gaseous YCl3(C2H4)⁻, doublet, anion of: trichloro(ethylene)yttrium by ωB97X-D3(BJ) -> Y partial atomic charge (Hirshfeld) 0.50 e, lowest Hirshfeld partial charge on any Cl atom -0.41 e, maximum Cl partial atomic charge (Hirshfeld) -0.39 e, net charge on the bound ethylene molecule from Hirshfeld population analysis -0.31 e, Hirshfeld atomic spin population of yttrium 0.24, least positive Hirshfeld spin population of any chlorine atom 0.01
gaseous YH2(NH2)⁻, doublet, anion of: amidodihydridoyttrium by ωB97X-D3(BJ) -> Y partial atomic charge (Hirshfeld) -0.03 e, charge from Hirshfeld population analysis on each terminal H bound to the central Y -0.31 e, Hirshfeld partial charge on the amido ligand -0.35 e, Hirshfeld atomic spin population of yttrium 0.95, Hirshfeld ρ_s per terminal H at the central Y 0.01, amido ligand spin population (Hirshfeld) 0.02
gaseous YMe2⁻, singlet, anion of: dimethylyttrium by ωB97X-D3(BJ) -> Y partial atomic charge (Hirshfeld) -0.11 e, Hirshfeld partial charge on each Me ligand -0.44 e
gaseous YEtCl2⁻, doublet, rearranged, anion of: dichloro(ethyl)yttrium by ωB97X-D3(BJ) -> Y partial atomic charge (Hirshfeld) 0.19 e, Hirshfeld charge per Cl atom -0.39 e, Hirshfeld atomic spin population of yttrium 0.93, Hirshfeld spin population on each Cl atom 0.02
gaseous YS⁺, singlet, cation of: yttrium monosulfide by ωB97X-D3(BJ) -> Y partial atomic charge (Hirshfeld) 1.34 e, S partial atomic charge (Hirshfeld) -0.34 e